Simulation summary

CoSi2 (space group Fm-3m), Re_i defect by PBEsol (remark: not checked against measurements) -> formation energy above that of the most favorable Re site, at the Co-rich extreme where the formation energy of a native defect falls to zero 0.00 eV, formation energy above that of the most favorable Re site, at the Si-rich extreme where the formation energy of a native defect falls to zero 0.00 eV, formation energy relative to the most stable Re site, at the midpoint of the chemical potential range 0.00 eV
RuAl (space group Pm-3m), Re on Al's site by r²SCAN (remark: not checked against measurements) -> formation energy above that of the most favorable Re site, at the Ru-rich extreme where the formation energy of a native defect falls to zero 0.00 eV, formation energy above that of the most favorable Re site, at the Al-rich extreme where the formation energy of a native defect falls to zero 0.00 eV, formation energy relative to the most stable Re site, at the midpoint of the chemical potential range 0.00 eV